Calculated properties

| crystal | symmetry | case | theory | θ<sub>D</sub>^el [K] | experiment |
|---|---|---|---|---|---|
| Ga<sub>7</sub>AlAs<sub>2</sub>Sb<sub>6</sub> | Pm | - | PET-OMAD-S+D3(BJ) (machine-learned potential) | 255.1 | - |
| CdZnS2 | P4/mmm | on the lattice of CdZnSe2 | DFT (PBEsol) | 262.7 | - |
| YZnIn | P-62m | - | PET-MAD-S 1.6 (machine-learned potential) | 292.4 | - |
| Ta<sub>2</sub>ZnC | R-3m | - | DFT (PBEsol) | 381.6 | - |
| AuRhS<sub>2</sub> | P2/c | - | optB88-vdW | 254.3 | - |
| GaAlBSb<sub>3</sub> | Cm | - | DFT (PBEsol) | 309.0 | - |
| La<sub>8</sub>W<sub>2</sub>Te<sub>4</sub>SeS | C2/m | on the lattice of La8Sb2Te4SeS | DFT (PBEsol) | 197.6 | - |
| InGa4P2As3 | Imm2 | - | PET-OMAD-S (machine-learned potential) | 315.0 | - |
| NbAlRu | Pmma | - | DFT (r2SCAN) | 416.9 | - |
| ZrTiPt<sub>2</sub>Si<sub>2</sub> | P-4m2 | - | N12 | 353.5 | - |
| Cd<sub>3</sub>CaO<sub>4</sub> | Cmmm | - | DFT (PBEsol) | 392.5 | - |
| Zr<sub>3</sub>NbCN<sub>3</sub> | Amm2 | - | DFT (PBEsol) | 695.4 | - |
| ordered K0.5Rb2.5CuBr2 | C2/m | - | DFT (PBEsol) | 133.2 | - |
| PtPdZnGa | P4mm | on the lattice of PtPdAgGa | DFT (PBEsol) | 242.1 | - |
| MgIn<sub>2</sub>GeN<sub>4</sub> | I-42m | - | DFT (PBEsol) | 466.8 | - |
| SiC (silicon carbide) | Pnnm | - | DFT (PBEsol) | 1063 | SiC (3C, F-43m): Debye temperature = 1200 K (quoted as acoustic-phonon Debye temperature, approximate) |